Simulation summary

crystal  symmetry  method  calculated smallest direct gap [eV]
Hg2 S3 Se3 Zn4  P3m1, no. 156  DD-r2SCANH  1.745